{"compound": "Ba10Bi3Sb3", "space_group": "P-62m", "method": "r²SCAN+rVV10", "electrons outside the atoms per formula unit": 0.59}
{"compound": "SnTa2Te4", "space_group": "P21/c", "method": "r²SCAN+rVV10", "states at Fermi level with spin-orbit coupling [per eV per atom]": 0.04}